First-principles data

rVV10 predicts that NbMoSSe3 (space group P3m1) has a bulk modulus of 49 GPa. LDA gives VZn3 (space group Pm-3m) a bulk modulus of 150 GPa. PBEsol gives Ti2TaMo3 (space group P2/m) a bulk modulus of 206 GPa. PET-OMat-S (machine-learned potential) gives ScRhNiCd (space group F-43m) a bulk modulus of 125 GPa. PET-OMAD-S (machine-learned potential) predicts that Cd2SeTe (space group I-42d) has a bulk modulus of 45 GPa. PBEsol predicts that GaB3PAs3 (space group Cm) has a bulk modulus of 121 GPa. PBEsol gives Ta4GaC2P (space group P-6m2) a bulk modulus of 226 GPa. SevenNet-l3i5 (machine-learned potential) gives Na2SrSiO4 (space group I-42m) a bulk modulus of 68 GPa. PET-OMat-S (machine-learned potential) gives Ti3GaB (space group Pm-3m) a bulk modulus of 128 GPa. PBEsol predicts that Y2CuIn (space group Fm-3m) has a bulk modulus of 70 GPa. r2SCAN predicts that Ba5SSe4 (space group Immm) has a bulk modulus of 40 GPa. rVV10 gives V2SSe2Te (space group P3m1) a bulk modulus of 30 GPa.